GGA-PBEsol run on Ga2Y2Se (space group #166), Te at the Se position (Te_Se), sublattice concentration 1/7 finished: DOS within ~0.4 eV of EF = 0.246 states/eV per atom